Computed values

Q: What does r²SCAN+rVV10 give for a shorted capacitor of tetragonal (P4mm) BaTiO3 (001) between Al(001) electrodes (16 cation planes thick, ending in TiO2 below and BaO above, fcc Al strained to fit the film, started as one domain, polarized toward the top interface, polarity named as it started, planes counted from the interface that the polarization points away from) (remark: not checked against measurements; the film split into two opposed domains, so its polarization and field are only means; an electrode reconstructed)?
A: The LDOS at EF (cation plane 13) is 0.67 per eV per cation, the LDOS at EF (cation plane 14) is 0.0079 per eV per cation, the LDOS at EF (cation plane 15) is 0.63 per eV per cation and the LDOS at EF (cation plane 16) is 0.018 per eV per cation.